V$_{3}$PuCs$_{2}$F$_{12}$ in C2/m, #12
functional: r²SCAN+U
V/N: 16.8 A^3/atom

PtHfSr in P4/nmm, #129
functional: r2SCAN
V/N: 27.1 A^3/atom